Simulation summary

the reaction IrCp(CO)2* → IrCp(CO)* + CO* on Ir(111) precovered with 1.2 (Cp) per nm², 1.61 nm² cell by harmonic transition-state theory on r2SCAN+rVV10//rev-vdW-DF2 (remark: the same calculation in rev-vdW-DF2 missed its lab check on clean surfaces' barriers; may be too fast, as any rise to the separated fragments isn't counted) → log10 of the reactive sticking coefficient at 300 °C, neglecting site blocking by the layer 0.0
decomposition of surface-bound N2H4 to surface-bound NH2NH and H on Ru(0001) with 2.0 coadsorbed CH2CHCHCH2 per nm², 1.02 nm² cell by harmonic transition-state theory on rev-vdW-DF2 (remark: this method missed its lab check on clean surfaces' barriers; any barrier to entering the layer is left out) → log10 of the reactive sticking coefficient at 300 °C, neglecting site blocking by the layer 0.0
conversion of adsorbed 1,3-cyclohexadiene into cyclo[CH2CHCHCHCHCH]* and H* on Mo(110) precovered with 3.6 N(CH3)2/nm², 1.12 nm² cell, chd: 1,3-cyclohexadiene by harmonic transition-state theory on optB88-vdW//rev-vdW-DF2 (remark: the same calculation in rev-vdW-DF2 missed its lab check on clean surfaces' barriers; the layer rearranges into a higher form than its reference, and a lower one may exist; any barrier to entering the layer is left out; may be too fast, as any rise to the separated fragments isn't counted) → log10 of the reactive sticking coefficient at 300 °C, neglecting site blocking by the layer 0.0
N2H4* → NH2NH* + H* on EtCp-precovered Rh(211) (1.7 EtCp/nm²), 1.78 nm² cell by harmonic transition-state theory on RPBE//rev-vdW-DF2 (remark: any barrier to entering the layer is left out) → log10 of the reactive sticking coefficient at 300 °C, neglecting site blocking by the layer -4.6